DFT results

harmonic transition-state theory on r2SCAN+rVV10//rev-vdW-DF2 predicts that the dissociation of Ta(NH)F* into TaNF* and H* on N-terminated ε-TaN(101̄1) (remark: the same calculation in rev-vdW-DF2 missed its lab check on barriers) has a log10 k_fwd (s⁻¹) at 200 °C of 5.9, a log10 k_fwd (s⁻¹) at 300 °C of 7.1, a log10 k_fwd (s⁻¹) at 400 °C of 8.0 and a log10 of the backward rate constant in site⁻¹ s⁻¹ at 300 °C and unit coverages of -0.1.

r2SCAN-D4/SMD//B3LYP-D4 gives the splitting of MoO₂(OH)-OMoO₂OH (model cluster for MoO₃) at its Mo–O bond by aqueous HF with two etchant molecules taking part (3 further explicit waters, etchant at 1 mol/L, its parts already together, a path on which the metal first binds the new group) (remark: this method missed its lab check; in ωB97M-V/SMD it lies below a neighboring minimum, so is no barrier from that side; includes the metal's uptake of water; the metal may hold too few waters; forms with a further bridge, which can be much lower, were left out) a free energy of the Mo–O bond-breaking transition state TS4 relative to the isolated reactants at 25 °C of -3.1 kJ mol⁻¹.

ωB97M-V/C-PCM//B3LYP-D4 gives the aqueous cleavage of the Si-N bond of Si(OH)3-NH2 (a cluster model of silicon nitride) by OH⁻ (1 further explicit water, etchant at 1 mol/L, associative path) (remark: this method missed its lab check; with so few waters the separated reactants lie too high, so the etchant seems too reactive; ωB97M-V's Si-N barriers are far below those from measured etch rates) a Gibbs energy of activation at 25 °C taken as the largest increase from the reactants or any preceding minimum of 39.2 kJ mol⁻¹ and a log10(k_Eyring/s⁻¹) per bond at 25 °C with 1 mol/L etchant of 5.9.

scalar-relativistic LDA predicts that a pair of neutral Sr and La atoms in vacuum (lowest electronic state found, relative to the separate atoms) (remark: not checked against measurements) has a potential energy of interaction with the atoms 0.8 Å apart of 608.2 eV, a potential energy of interaction with the atoms 0.9 Å apart of 390.5 eV, a potential energy of interaction with the atoms 1 Å apart of 260.9 eV, a potential energy of interaction with the atoms 1.1 Å apart of 177.9 eV, a potential energy of interaction with the atoms 1.2 Å apart of 122.1 eV and a potential energy of interaction with the atoms 1.3 Å apart of 84.48 eV.

G0W0@r2SCAN + r2SCAN relaxation energies predicts that a Ni interstitial (Niᵢ) in tausonite (SrTiO₃) (remark: a lower state may be missing; less sure for a partly filled d or f shell; the host's gap is unsure; not converged with the cell's size; not checked against measurements) has a transition level ε(3+/2+) measured from the VBM of 0.56 eV.

HSE06//r2SCAN+rVV10 predicts that initially clean m-ZrO₂(1̄11) after O → 2 Cl exchange at 5.3 O sites per nm² (1.33 nm² cell) (remark: a rebuilt layer, which a real surface needn't reach) has an E_v of the slab relative to E_vac of -8.90 eV and a vacuum-aligned CBM energy of the slab of -4.81 eV.

DFT (PBEsol) gives a stack of monoclinic HfO2(010) between TiN(001) electrodes (interface 1) (remark: one small model of the interface; the same calculation in HSE06 failed its lab check) an electron barrier height Φ_B,n at the electrode/oxide interface of 0.65 eV.

r2SCAN+rVV10 gives a free-standing HfO₂ slab (parent phase: polar orthorhombic Pca21, orientation: (111), cation layers: 5) (polar axis c, with 4 HF taken up on each face per 45 Å² cell) (remark: not checked against measurements) a ⟨d_bond⟩ in cation layer 1 from the P+ face of 2.113 Å, a ⟨d_bond⟩ in cation layer 2 from the P+ face of 2.125 Å, a ⟨d_bond⟩ in cation layer 3 from the P+ face of 2.123 Å, a ⟨d_bond⟩ in cation layer 4 from the P+ face of 2.123 Å and a ⟨d_bond⟩ in cation layer 5 from the P+ face of 2.101 Å.

r2SCAN+rVV10 gives Ta lattice-matched in-plane to an Re(0001) substrate (remark: this method missed its lab check on wetting) an energy per atom to add ML 1, referenced to strain-free bulk metal (negative if wetting) of 0.18 eV, a ΔE per atom for adding monolayer 2 from unstrained bulk metal of 0.25 eV, a ΔE per atom for adding monolayer 3 from unstrained bulk metal of 0.30 eV, an areal energy cost of depositing the first monolayer from the bulk metal (negative if favorable) of 0.43 J m⁻², an energy released per atom on forming the first monolayer from free gas-phase atoms (positive if exothermic) of 8.13 eV and a subsurface burial energy of the first monolayer, per atom (negative if burial is favored) of 0.19 eV.

HSE06 hybrid DFT predicts that the F self-interstitial (Fᵢ) in CaF₂ [#225] (in its lowest form at each charge) (remark: the supercell may bias an open shell's anisotropy; not checked against measurements) has a ΔE_f (q = 0) at a hydrostatic volume change ΔV/V_0 = -1.5% of 60 meV, a ΔE_f (q = 0) at a hydrostatic volume change ΔV/V_0 = +1.5% of -58 meV, an E_f(ε) − E_f(0) for charge state q = 0, biaxial strain ε = -2% in the (001) plane, most favorable orientation of 112 meV, an E_f(ε) − E_f(0) for charge state q = 0, biaxial strain ε = +2% in the (001) plane, most favorable orientation of -120 meV, a change in defect formation energy at -1% strain under uniaxial stress along [110] for charge state 0, most favorable orientation of 2 meV and a change in defect formation energy at +1% strain under uniaxial stress along [110] for charge state 0, most favorable orientation of -28 meV.

LAK ΔSCF on r2SCAN geometries predicts that an O atom (neighbours Ga at 1.79 Å (which has 4 O), Zn at 1.89 Å (4 O), Zn at 1.97 Å (5 O)) in amorphous In-Ga-Zn oxide (In:Ga:Zn = 1:3:6) (defect-free, quenched sample 2) (remark: not checked against measurements; a learned potential made the glass) has an O 1s BE shift vs. mean O BE of the defect-free film of -0.09 eV.

DD-PBE0 on HSE06 geometries predicts that a vacancy of Zn next to interstitial H in InGaZnO4 [P2/m] (Ga and Zn ordered in rows, charge 0, spin 1/2, about C1 symmetry, nucleus: Ga with 5 O at 1.87 to 2.11 Å, 1.89 Å from the atom with the most spin) (remark: this charge is never the stable one; the isotropic part lacks core polarization) has an isotropic hf interaction constant a of ⁶⁹Ga of -93.1 MHz and a dipolar hyperfine coupling T(⁶⁹Ga) (A∥ = A_iso + 2T) of -0.91 MHz.

r2SCAN+rVV10//rev-vdW-DF2 predicts that the surface reaction NH₃* + F* ⟶ NH₂* + HF* on the Al/Ni-terminated NiAl(110) slab (remark: the same calculation in rev-vdW-DF2 missed its lab check) has an E_TS − E_IS, with the reactants adsorbed separately as the initial state of 1.35 eV.

ωB97X-D3(BJ) gives gaseous SiMe2Cl⁻ (singlet, anion of: chlorodimethylsilicon) a charge on the Si atom from Hirshfeld population analysis (HPA) of -0.13 e, a net Hirshfeld charge of each methyl (CH3) ligand of -0.26 e and a charge on the Cl atom from Hirshfeld population analysis (HPA) of -0.35 e.

ωB97M-V//ωB97X-D3(BJ) gives gaseous FeH(CO)4 (name: tetracarbonylhydridoiron) an iron 3d content of the orbital containing the added electron in the relaxed negative ion of 54 %, a carbon 2p content of the orbital containing the added electron in the relaxed negative ion of 22 %, an oxygen 2p content of the orbital containing the added electron in the relaxed negative ion of 16 %, a carbon 2s content of the orbital containing the added electron in the relaxed negative ion of 4 % and a √⟨r²⟩ of the excess-electron orbital at the anion's equilibrium structure of 1.6 Å.

HSE06-D3(BJ)//r2SCAN+rVV10 gives (1-ethyl-1,4-cyclohexadiene)(ethylbenzene)ruthenium adsorbed on β-Si₃N₄(0001) slab carrying 6.0 OH and 6.0 NH surface groups per nm² (1.50 nm² cell) (remark: not checked against measurements; the slab has a lower form) a molecular adsorption energy (negative if bound) of -0.96 eV.

ωB97M-V/SMD//B3LYP-D4 with 12 explicit outer waters gives the loss of H⁺ from [SbCl(OH)₅]⁻ to give [SbOCl(OH)₄]²⁻ in aqueous solution (remark: this method missed its lab check; the method's mean absolute error on like measurements is 1.6 log units) a pKa value at 25 °C of 13.1 and a standard Gibbs free energy change for the reaction at 25 °C of 74.7 kJ mol⁻¹.

RPBE gives off-center C on the Al site in Al₄Ca [#139] (the 4e Al site) (remark: not checked against measurements; a host atom left its site as it relaxed; may depend on the cell's size) an E_f − E_f,min for C sites, Al-rich limit bounded by zero native defect formation energy of 0.33 eV, an E_f − E_f,min for C sites, Ca-rich limit bounded by zero native defect formation energy of 0.00 eV and a ΔE_f relative to the most stable C site (midpoint chemical potentials) of 0.01 eV.

B2GP-PLYP-D3(BJ)//ωB97X-D3(BJ) predicts that dissociative electron attachment to gas-phase SeO₂Cl yielding O⁻ and SeOCl (remark: not checked against measurements) has a thermodynamic threshold (T = 0 K) of 0.99 eV.

rev-vdW-DF2 predicts that CN adsorbed on N/Ti-terminated TiN(100) has a shortest C–Ti bond length between adsorbate and surface of 2.30 Å, a shortest N–Ti bond length between adsorbate and surface of 2.35 Å and a C–N bond length in the adsorbate of 1.18 Å.

HSE06-D3(BJ)//r2SCAN+rVV10 predicts that the reaction Ge2H6(g) + H* → GeH3* + GeH4(g) (exchange with a surface group; the molecule's Ge atom gives one of its own H atoms to the leaving group, and takes the surface's) at a surface Si atom that is rebonded to a step on H-terminated Si(001)-(2×1) with rebonded SB steps (4.73 nm² cell) (remark: not checked against measurements) has a binding energy before reaction (negative if bound) of -0.53 eV, an energy of reaction between isolated reactants and isolated products of -0.25 eV, a reaction energy to the adsorbed product state, referenced to the separated reactants, before desorption of -0.56 eV and an E_des of the gaseous product of 0.31 eV.

rev-vdW-DF2 predicts that adsorbed cyclo[CH(Si)CHCHCHCH] on the Si-terminated Mo₃Si(110) surface has a net atoms-in-molecules (AIM) charge of the adsorbate of -0.07 e, a work-function difference between the surface with and without the adsorbate, one adsorbate per 1.35 nm² of -0.33 eV and a highest harmonic vibrational frequency of the adsorbate of 3142 cm^-1.

r2SCAN meta-GGA predicts that Hf on Al's site paired with one Al vacancy in HfAl [Cmcm] (remark: not checked against measurements; a lower path may exist; uses lower magnetic states in which it wasn't relaxed) has a pressure derivative of the migration enthalpy, ∂H_m/∂p, for hops along b of 4.8 Å3, a Vineyard attempt frequency along b of 19 THz and an unstable-mode frequency (magnitude) at the saddle point for diffusion along the b axis of 1.6 THz.

scalar-relativistic Hartree-Fock gives a pair of neutral Cd atoms in vacuum (lowest electronic state found, relative to the separate atoms) (remark: not checked against measurements) a potential energy of interaction with the atoms 0.8 Å apart of 649.9 eV, a potential energy of interaction with the atoms 0.9 Å apart of 412.0 eV, a potential energy of interaction with the atoms 1 Å apart of 268.0 eV, a potential energy of interaction with the atoms 1.1 Å apart of 177.6 eV, a potential energy of interaction with the atoms 1.2 Å apart of 119.6 eV and a potential energy of interaction with the atoms 1.3 Å apart of 79.19 eV.

r2SCAN+rVV10 predicts that the band of the bend of CH bonded to two C and Ru (mixed with the C-C stretch of CH bonded to two C and Ru; the 3rd highest in wavenumber of 5 such; 2 modes per cell) at the reacting site after the step O-H* + RuCp2 → O-Ru(C5H5)* + CpH on α-cristobalite SiO2(101) with 4.9 single silanols per nm² (1.6 nm² cell) (remark: such values missed their lab check in r2SCAN+rVV10; the product may have lower forms) has an intensity-weighted ⟨ν̃_harm⟩ of 1056 cm^-1.

RPBE//rev-vdW-DF2 gives the elementary step cyclo[CH(SiCl₃)CHCHCHCH]* ⟶ cyclo[CH(SiCl₂)CHCHCHCH]* + Cl* on the Si-terminated (111) facet of TiSi₂ in the C54 structure (remark: not checked against measurements) a reaction energy for separately adsorbed reactants and products of -0.11 eV.

r2SCAN with semicore states predicts that an O atom (bonded to 2 In, 1 Ga and 1 Zn at 1.88 to 2.33 Å) in amorphous In-Ga-Zn oxide (In:Ga:Zn = 2:2:1) (defect-free, quenched sample 3) (remark: such values missed their lab check; a learned potential made the glass; the sign means little, as η is near 1) has a NQCC C_Q for ¹⁷O of 1.93 MHz.

HSE06 on r2SCAN+rVV10 geometries predicts that zinc blende AlN with Y on 4.17% of the cation sites (stress-free, one quasi-random Al46Y2N48 cell) (remark: this method missed its lab check) has a computed energy gap (counting any defect levels) of 4.4 eV.

PBE0-D3(BJ)//ωB97X-D3(BJ) predicts that the gas-phase dissociative ionization e⁻ + AlH(OMe) → AlH + OCH3⁺ (rearranged) + 2 e⁻ (remark: not checked against measurements) has a thermodynamic threshold (T = 0 K) of 10.74 eV.

scalar-relativistic r2SCAN predicts that a pair of neutral F and Al atoms in vacuum (lowest electronic state found) has an energy of the highest occupied orbital at an internuclear distance of 0.8 Å of -3.08 eV, an energy of the highest occupied orbital at an internuclear distance of 0.9 Å of -5.01 eV, an energy of the highest occupied orbital at an internuclear distance of 1 Å of -5.37 eV, an energy of the highest occupied orbital at an internuclear distance of 1.1 Å of -5.51 eV, an energy of the highest occupied orbital at an internuclear distance of 1.2 Å of -5.64 eV and an energy of the highest occupied orbital at an internuclear distance of 1.3 Å of -5.78 eV.

ωB97X-D3(BJ) predicts that the gas-phase reaction Mo(cyclo[CH2CHCHCHCHCHCH])(CO)2 + SiH(OSiH3)3 → MoH(cyclo[CH2CHCHCHCHCHCH])(Si(OSiH3)3)(CO)2 (second reactant: a molecular model of a hydride; surface modeled: silica) has a Hirshfeld atomic charge on molybdenum in reactant 1 of 0.37 e, a r(H-Si) for the reacting bond of reactant 2 of 1.47 Å and a MBO(H–Si) for the reacting bond in the second reactant of 0.97.

rev-vdW-DF2 gives the dissociation of adsorbed CH₂CH into adsorbed C₂H₂ and H on the Al/Sc-terminated Al₃Sc(111) surface (remark: not checked against measurements) a reaction energy for separately adsorbed reactants and products of -0.28 eV.